DFT results

- Al3Co8Si5 (P1): PET-OMat-S (machine-learned potential) bulk modulus B 194 GPa
- GaZn2Sc (P4/mmm): HSE12s bulk modulus B 79 GPa
- Mn2NbGe (Ama2): r2SCAN (remark: doubtful: a missing or small moment may come from starting with too little spin, or none) bulk modulus B 226 GPa
- ZnCaPH (P63mc): PET-OMAD-S (machine-learned potential) bulk modulus B 62 GPa
- Hg6CdZn3S4Te6 (Pm): Stillinger-Weber (force field) bulk modulus B 57 GPa
- Al4ScY3 (Im-3m): r2SCAN bulk modulus B 69 GPa
- AlMg2NaSe4 (I-42m): PBEsol bulk modulus B 39 GPa
- AlSiS3 (P-31m): HSE06 bulk modulus B 74 GPa
- PtCo2Fe13 (P4/mmm): EAM (force field) bulk modulus B 191 GPa
- Au5Pt5Ba2 (Pmmm): PBEsol bulk modulus B 140 GPa
- Cu2Ni3Ru2 (R-3m): MACE-MPA-0 (machine-learned potential) bulk modulus B 208 GPa
- Al3GaIn4Sb8 (Cm): PET-OMAD-S+D3(BJ) (machine-learned potential) bulk modulus B 50 GPa
- Sn4Pb4Se2Te5S (C2/m): PBEsol bulk modulus B 49 GPa
- Hg2ZnCdSTe3 (Amm2): BEEF-vdW bulk modulus B 36 GPa
- NaCu3ZrTeSeS2 (Cm): SevenNet-l3i5 (machine-learned potential) bulk modulus B 37 GPa
- Mg4Eu2SiGe3 (Amm2): PET-OMat-S (machine-learned potential) bulk modulus B 49 GPa
- Li6S2Se (I4/mmm): PET-OMat-S (machine-learned potential) bulk modulus B 38 GPa
- V3Ta3SiGe2 (P-62m): PBEsol bulk modulus B 202 GPa
- Sn3Cr6NbGe3 (P3m1): MACE-MPA-0 (machine-learned potential) bulk modulus B 129 GPa
- Pd6Pt2Zn3Cd (I4mm): PET-OMat-S (machine-learned potential) bulk modulus B 152 GPa
- SnRbCl2I (P-1): MACE-MPA-0 (machine-learned potential) bulk modulus B 8 GPa
- RuCoPbO6 (P312): PBEsol bulk modulus B 90 GPa
- Zn3TeS2 (Cmc21): PET-OMAD-S (machine-learned potential) bulk modulus B 65 GPa
- SnAl2Sr3Ge (Imm2): SevenNet-0 (machine-learned potential) bulk modulus B 32 GPa
- FeTa2S6 (Cm): r²SCAN+D3(BJ) bulk modulus B 53 GPa
- PtSn4S8Se2 (P3m1): PET-MAD-S 1.6+D3(BJ) (machine-learned potential) bulk modulus B 42 GPa
- Sn2Ge2S6SeTe (Cm): PET-OMat-S (machine-learned potential) bulk modulus B 40 GPa
- AlCuCoTa (F-43m): MACE-MPA-0 (machine-learned potential) bulk modulus B 214 GPa
- AuPt5Ca6 (Immm): MACE-MPA-0 (machine-learned potential) bulk modulus B 71 GPa
- RuVNb4 (P4/mmm): PET-OMat-S (machine-learned potential) bulk modulus B 191 GPa
- RuV2Ta (F-43m): PET-OMat-S (machine-learned potential) bulk modulus B 216 GPa
- MoW4Nb (C2/m): PBEsol bulk modulus B 293 GPa